Within r2SCAN+rVV10, monoclinic MoO2Cl2 (space group #9) is found to have a mean spacing of neighbouring layers of 6.887 Å.
Within r2SCAN+D3(BJ), monoclinic CaThI6 (space group #12) is found to have a mean spacing of neighbouring layers of 6.502 Å.